DFT results

When intermetallic MgSc<sub>2</sub>In (P4/mmm, no. 123) is calculated with PET-OMat-S (machine-learned potential), the volume is 22.6 Å³ per atom. We ran DFT (r2SCAN) on Sc<sub>4</sub>La<sub>3</sub>GaO<sub>12</sub> (scandium lanthanum gallium oxide) (P-1, no. 2) and found that its volume is 13.7 Å³ per atom.